rhombohedral Ca3Pt6SiB2 (R-3m, no. 166) by r²SCAN → width of hyperbolic range 0.00 eV, mean interband ε2 from 800 to 2500 nm 36
monoclinic LaAu3Zn9 (C2/m, no. 12) by r²SCAN → width of hyperbolic range 0.00 eV, mean interband ε2 from 800 to 2500 nm 60
monoclinic Cu6Zn2Ga (C2/m, no. 12) by r²SCAN → width of hyperbolic range 0.00 eV, mean interband ε2 from 800 to 2500 nm 17
rhombohedral YScSbTe (R3m, no. 160) by r2SCAN+rVV10 → width of hyperbolic range 0.09 eV, mean interband ε2 from 800 to 2500 nm 12
orthorhombic Y4Ru3Pt (Pmmm, no. 47) by r²SCAN → width of hyperbolic range 0.00 eV, mean interband ε2 from 800 to 2500 nm 24
monoclinic CdBiSb (C2, no. 5) by r2SCAN+rVV10 → width of hyperbolic range 0.00 eV, mean interband ε2 from 800 to 2500 nm 45
Mg14SiBi (P-6m2) by r²SCAN → width of hyperbolic range 0.00 eV, mean interband ε2 from 800 to 2500 nm 77
orthorhombic CaCu2In (Pnma, no. 62) by r²SCAN → width of hyperbolic range 0.00 eV, mean interband ε2 from 800 to 2500 nm 46
orthorhombic Ca3AgAu2 (Cmmm, no. 65) by r²SCAN → width of hyperbolic range 0.00 eV, mean interband ε2 from 800 to 2500 nm 4.7
tetragonal Li3TiPt4 (I4/mmm, no. 139) by r²SCAN → width of hyperbolic range 0.00 eV, mean interband ε2 from 800 to 2500 nm 58
LaPt3Si2 (C2/m) by r²SCAN → width of hyperbolic range 0.00 eV, mean interband ε2 from 800 to 2500 nm 49
orthorhombic Cu6GaSi (Pmm2, no. 25) by r²SCAN → width of hyperbolic range 0.00 eV, mean interband ε2 from 800 to 2500 nm 30
tetragonal La2YPt2 (P4/mbm, no. 127) by r²SCAN → width of hyperbolic range 0.00 eV, mean interband ε2 from 800 to 2500 nm 44
tetragonal Ni7InSb2 (I4/mmm, no. 139) by r²SCAN → width of hyperbolic range 0.00 eV, mean interband ε2 from 800 to 2500 nm 54
Y2PdAl (P4/mmm) by r²SCAN → width of hyperbolic range 0.00 eV, mean interband ε2 from 800 to 2500 nm 35
orthorhombic Sr3Ir2Zn3 (Cmcm, no. 63) by r²SCAN → width of hyperbolic range 0.00 eV, mean interband ε2 from 800 to 2500 nm 28
orthorhombic La4Sb3O4 (Amm2, no. 38) by r²SCAN → width of hyperbolic range 1.14 eV, mean interband ε2 from 800 to 2500 nm 12
Ca2La2Zn3 (R-3m) by r²SCAN → width of hyperbolic range 0.00 eV, mean interband ε2 from 800 to 2500 nm 33
hexagonal Y3Rh2Sn3 (P-62m, no. 189) by r²SCAN → width of hyperbolic range 0.00 eV, mean interband ε2 from 800 to 2500 nm 42
Sc6C2NSe3 (C2/m) by r²SCAN → width of hyperbolic range 0.18 eV, mean interband ε2 from 800 to 2500 nm 0.09
tetragonal Sr2Pt4Zn3Ga (P-4m2, no. 115) by r²SCAN → width of hyperbolic range 0.00 eV, mean interband ε2 from 800 to 2500 nm 37
tetragonal Zr4PtZn (I422, no. 97) by r²SCAN → width of hyperbolic range 0.00 eV, mean interband ε2 from 800 to 2500 nm 59
orthorhombic HfCuZn2 (Cmcm, no. 63) by r²SCAN → width of hyperbolic range 0.00 eV, mean interband ε2 from 800 to 2500 nm 34
Y6Ru5Pt (Immm) by r²SCAN → width of hyperbolic range 0.00 eV, mean interband ε2 from 800 to 2500 nm 20